NbWMoSe6 (Cm, #8) was studied in r²SCAN+rVV10, where its cell volume per atom equals 21 Å³/atom.